compound & symmetry & case & method & remark & result \\
\hline
wurtzite AlN & - & Va$_\text{N}$-Be$_\text{Al}$ associate, total magnetization (μB): 0 for q = 0, 1 for q = -1 & hybrid DFT (HSE06) & such barriers missed their lab check, and real ones can be far lower & classical electron-capture energy barrier from the crossing of the configuration-coordinate curves, initial charge 0 0.03 eV; Marcus barrier for electron capture in charge state 0 0.03 eV \\
wurtzite GaN & P6$_{3}$mc, hexagonal & Va$_\text{N}$-B$_\text{Ga}$ associate, total spin moment of 1 μB in the +2 charge state and 0 μB in the +1 charge state, with a metastable structure in the +1 charge state & DD-r²SCAN & one charge is never the lowest (negative U); from an extrapolated curve; such barriers missed their lab check, and real ones can be far lower & classical electron-capture energy barrier from the crossing of the configuration-coordinate curves, initial charge +2 0.83 eV \\
beta-Si3N4 & P63/m & B on Si's site next to O on N's site, on the N site with 3 Si neighbours at a mean 1.73 Å, net spin 0 μB at charge 0 and 1 μB at charge -1 & DD-r²SCAN & one charge is never the lowest (negative U); such barriers missed their lab check, and real ones can be far lower & classical electron-capture energy barrier from the crossing of the configuration-coordinate curves, initial charge 0 0.01 eV; Marcus barrier for electron capture in charge state 0 0.04 eV \\
α-Al$_{2}$O$_{3}$ & - & point defect Mn$_\text{Al}$, total magnetization (μB): 4 for q = 0, 5 for q = -1 & DD-r²SCAN & from an extrapolated curve; such barriers missed their lab check, and real ones can be far lower & classical hole trapping barrier from configuration-coordinate potential energy curves, defect charge -1 before capture 1.25 eV \\
m-ZrO$_{2}$ & - & point defect Cl$_\text{O}$, oxygen site having 3 zirconium neighbours, mean distance 2.09 Å, excess of spin-up over spin-down worth 0 μB at charge +3 and 1 μB at charge +2, charge +2 relaxed to a metastable form & DD-r²SCAN & it has rearranged away from the named sites; the same atoms are lower as another defect; one charge is never the lowest (negative U); one vibration describes it poorly; from an extrapolated curve; such barriers missed their lab check, and real ones can be far lower & classical electron-capture energy barrier from the crossing of the configuration-coordinate curves, initial charge +3 0.22 eV; Marcus barrier for electron capture in charge state +3 0.36 eV \\
InGaZnO$_{4}$ & P2/m, monoclinic & Va$_\text{Ga}$-Sn$_\text{Ga}$ associate, ordered cations, spin moment of 1 μB in the -1 charge state and 0 μB in the -2 charge state & DD-r²SCAN & one charge is never the lowest (negative U); such barriers missed their lab check, and real ones can be far lower & classical electron-capture energy barrier from the crossing of the configuration-coordinate curves, initial charge -1 0.11 eV; Marcus barrier for electron capture in charge state -1 0.18 eV; Marcus barrier for hole capture in charge state -2 0.12 eV \\
monoclinic Ga$_{2}$O$_{3}$ & - & Va$_\text{Ga}$-S$_\text{O}$ associate, Ga site: 4-fold O coordination, mean distance 1.84 Å, O site: 3-fold Ga coordination, mean distance 1.87 Å, net moment 1 μB (q = +2) and 0 μB (q = +1), metastable geometry for q = +1 & hybrid DFT (HSE06) & it has rearranged away from the named sites; one charge is never the lowest (negative U); the same atoms are lower as another defect; the host also self-traps holes; from an extrapolated curve; such barriers missed their lab check, and real ones can be far lower & classical hole trapping barrier from configuration-coordinate potential energy curves, defect charge +1 before capture 0.48 eV \\
4H-SiC & P6$_{3}$mc, hexagonal & Va$_\text{C}$-F$_\text{C}$ associate, h and k C sites, moment 1 μB for q = +2 and 0 μB for q = +1, metastable structure for q = +2 & HISS & it has rearranged away from the named sites; from an extrapolated curve; such barriers missed their lab check, and real ones can be far lower & classical hole trapping barrier from configuration-coordinate potential energy curves, defect charge +1 before capture 0.03 eV \\
MgO & Fm-3m & vanadium (V, which isn't a vacancy) on Mg's site, net spin 0 μB at charge +3 and 1 μB at charge +2 & HISS & the carrier changes its orbital on the way; such barriers missed their lab check, and real ones can be far lower & classical hole trapping barrier from configuration-coordinate potential energy curves, defect charge +2 before capture 0.12 eV; Marcus barrier for hole capture in charge state +2 0.12 eV \\
B4 ZnO & - & Va$_\text{Zn}$-Ga$_\text{Zn}$ associate, total magnetization (μB): 1 for q = 0, 0 for q = -1 & hybrid DFT (HSE06) & from an extrapolated curve; such barriers missed their lab check, and real ones can be far lower & classical hole trapping barrier from configuration-coordinate potential energy curves, defect charge -1 before capture 0.05 eV \\
bixbyite In2O3 & Ia-3 & Hf on In's site next to a vacancy of O, on the In site with 6 O neighbours at a mean 2.19 Å, net spin 0 μB at charge +3 and 1 μB at charge +2 & hybrid DFT (HSE06) & the pair isn't bound at some charges; from an extrapolated curve; such barriers missed their lab check, and real ones can be far lower & classical electron-capture energy barrier from the crossing of the configuration-coordinate curves, initial charge +3 0.03 eV; Marcus barrier for electron capture in charge state +3 0.05 eV \\
alpha-quartz SiO$_{2}$ & - & Ge$_\text{Si}$-Al$_\text{Si}$ associate, total magnetization (μB): 1 for q = 0, 0 for q = -1 & DFT (r2SCAN) & from an extrapolated curve; such barriers missed their lab check, and real ones can be far lower & classical hole trapping barrier from configuration-coordinate potential energy curves, defect charge -1 before capture 0.04 eV; Marcus barrier for hole capture in charge state -1 0.02 eV \\
monoclinic HfO2 & P21/c & C on O's site next to Sn on Hf's site, on the O site with 4 Hf neighbours at a mean 2.20 Å, net spin 2 μB at charge 0 and 1 μB at charge -1, in a metastable form at charge 0 & DD-r²SCAN & one charge is never the lowest (negative U); the host also self-traps holes; such barriers missed their lab check, and real ones can be far lower & classical hole trapping barrier from configuration-coordinate potential energy curves, defect charge -1 before capture 1.25 eV; Marcus barrier for hole capture in charge state -1 1.06 eV \\
ordered Hf$_{0.5}$Zr$_{0.5}$O$_{2}$ & Pc, monoclinic & point defect Cr$_\text{Hf}$, total magnetization (μB): 1 for q = +1, 2 for q = 0 & DFT (r2SCAN) & the host also self-traps holes; from an extrapolated curve; such barriers missed their lab check, and real ones can be far lower & classical hole trapping barrier from configuration-coordinate potential energy curves, defect charge 0 before capture 0.02 eV; Marcus barrier for hole capture in charge state 0 0.02 eV \\
anatase TiO$_{2}$ & - & point defect N$_\text{O}$, total spin moment of 1 μB in the +2 charge state and 0 μB in the +1 charge state, with a metastable structure in the +2 charge state & DFT (r2SCAN) & one charge is never the lowest (negative U); such barriers missed their lab check, and real ones can be far lower & classical electron-capture energy barrier from the crossing of the configuration-coordinate curves, initial charge +2 0.01 eV; Marcus barrier for electron capture in charge state +2 0.01 eV \\
tetragonal SrTiO$_{3}$ & I4/mcm, tetragonal & point defect Cd$_\text{Ti}$, total magnetization (μB): 0 for q = 0, 1 for q = -1 & DFT (r2SCAN) & one charge is never the lowest (negative U); one vibration describes it poorly; the carrier changes its orbital on the way; depends on the cell's size; may include a distortion of the host itself; such barriers missed their lab check, and real ones can be far lower & classical electron-capture energy barrier from the crossing of the configuration-coordinate curves, initial charge 0 0.17 eV \\
cubic Y$_{2}$O$_{3}$ & Ia$\bar{3}$, cubic & point defect H$_\text{i}$, total spin moment of 1 μB in the 0 charge state and 0 μB in the -1 charge state, with a metastable structure in the 0 charge state & DD-r²SCAN & one charge is never the lowest (negative U); the host also self-traps holes; from an extrapolated curve; such barriers missed their lab check, and real ones can be far lower & classical hole trapping barrier from configuration-coordinate potential energy curves, defect charge -1 before capture 0.32 eV \\
rhombohedral LaAlO$_{3}$ & - & point defect Va$_\text{Al}$, total magnetization (μB): 3 for q = +2, 2 for q = +1 & hybrid DFT (HSE06) & the same atoms are lower as another defect; the spin is unsure; the carrier changes its orbital on the way; from an extrapolated curve; such barriers missed their lab check, and real ones can be far lower & classical electron-capture energy barrier from the crossing of the configuration-coordinate curves, initial charge +2 2.06 eV; classical hole trapping barrier from configuration-coordinate potential energy curves, defect charge +1 before capture 0.06 eV; Marcus barrier for hole capture in charge state +1 0.08 eV \\
rutile GeO$_{2}$ & P4$_{2}$/mnm, tetragonal & point defect Ag$_\text{Ge}$, total magnetization (μB): 1 for q = 0, 2 for q = -1 & HISS & from an extrapolated curve; such barriers missed their lab check, and real ones can be far lower & classical hole trapping barrier from configuration-coordinate potential energy curves, defect charge -1 before capture 0.17 eV \\
BN & F-43m & Mn on B's site, net spin 1 μB at charge +1 and 2 μB at charge 0, in a metastable form at charge 0 & hybrid DFT (HSE06) & a lower electronic state was found; such barriers missed their lab check, and real ones can be far lower & classical hole trapping barrier from configuration-coordinate potential energy curves, defect charge 0 before capture 1.14 eV; Marcus barrier for hole capture in charge state 0 1.04 eV \\
C & Fd-3m & vacancy of C next to a vacancy of C, net spin 0 μB at charge +2 and 1 μB at charge +1 & DD-r²SCAN & such barriers missed their lab check, and real ones can be far lower & classical hole trapping barrier from configuration-coordinate potential energy curves, defect charge +1 before capture 0.01 eV; Marcus barrier for hole capture in charge state +1 0.01 eV \\